According to r2SCAN on r2SCAN+rVV10 geometries, a surface Si atom (bonded to 3 Si, and to Si of the adsorbate; 0.3 Å below the adsorbate-free surface's top heavy atom) beside reacted SiH3Cl (split into SiH3 (on Si) and Cl (on Si)) on clean Si(100)-p(2×2) surface with asymmetric dimers (areal coverage of 0.85 per square nanometer) (remark: other products may be lower) has a Bader charge on Si in the ground state of 0.07 e and a Bader charge on core-ionised Si, counting the hole's positive charge of -1.49 e.
At the r2SCAN meta-GGA level, the point defect Ge(Si) in α-quartz SiO₂ in P3₂21 (charge 0, atom: Si with 4 O at 1.61 to 1.62 Å, 4.9 Å from the defect) shows a ground-state Bader charge of Si of 3.26 e and a Si Bader charge variation ΔQ with respect to the perfect lattice of 0.00 e.